First-principles data

We ran r²SCAN on Hg2Al3GaSe4 in Cm and found that its mean atomic volume is 28 Å^3/atom. We ran r²SCAN+SOC on W replacing Nb in Zr3NbC2N2 in P-6m2 (1/4 substitution) (remark: doubtful: it includes the strain energy of another functional's geometry) and found that its ΔE_sub is 1.2 eV. When Co substituting for Cu in CaCuAs in P31m (1 in 9) is calculated with PBEsol, the ΔE_sub is 0.8 eV. We ran HSE06 on a neutral Mn self-interstitial in MnPd5As in P4/mmm (supercell of 28 atoms) and found that its D(E) averaged from about 0.4 eV below to about 0.4 eV above E_F is 0.214 states/eV per atom, its spin polarization near the Fermi level is 28.78 %, its total spin moment per cell is 24.16 μB and its max. atomic spin moment m_s is 4.524 μB. We ran HSE12s+SOC on the (110) Ru4RhAl5 surface in P4/mmm (slab thickness = 8.4 Å) and found that its E_vac − E_F is 4.8 eV. We ran PET-OMat-S (machine-learned potential) on NbAsTe in C2/m and found that its mean atomic volume is 21 Å^3/atom. We ran vdW-DF-C09 on K2MnCl4Br2 in I4/mmm and found that its max. atomic spin moment m_s is 2.945 μB. When Pb substituting for In in La3RhIn3Si2 in P31m (1 in 9) is calculated with HSE06 (remark: doubtful: it includes the strain energy of another functional's geometry), the ΔE_sub is 0.6 eV. When the (001) TiTaGe surface in I4/mmm (slab thickness = 14.1 Å) is calculated with HSE06, the E_vac − E_F is 3.6 eV. We ran PBEsol on cryolite-type Na3NiF6 and found that its D(E) averaged from about 0.4 eV below to about 0.4 eV above E_F is 0.216 states/eV per atom, its spin polarization near the Fermi level is 90.79 % and its max. atomic spin moment m_s is 0.764 μB. We ran PET-OMat-S (machine-learned potential) on the (11-20) TaNiCu surface in P-6m2 (slab thickness = 10.3 Å) and found that its surface energy per unit area is 2.2 J/m2. When P substituting for N (site 1 of 6) in YTa3N6 in P21/m (8.33% P) is calculated with TASK, the computed occupied-unoccupied gap is 0.000 eV. We ran PBEsol on the (110) Ag7Cu surface in P4/mmm (slab thickness = 10.1 Å) and found that its D(E) averaged from about 0.2 eV below to about 0.2 eV above E_F is 0.264 states/eV per atom. When the (10-10) Sr2PtIn6 surface in P-3m1 (slab thickness = 11.2 Å) is calculated with rev-vdW-DF2 (remark: doubtful: it includes the strain energy of another functional's geometry), the surface energy per unit area is 0.6 J/m2. When the (010) Ba5Ca surface in Amm2 (slab thickness = 8.5 Å) is calculated with r²SCAN, the D(E) averaged from about 0.2 eV below to about 0.2 eV above E_F is 1.593 states/eV per atom. We ran r²SCAN on the (110) surface of Fe2Pd8Sb in C2/m (7.6 Å film) and found that its E_vac − E_F is 4.4 eV.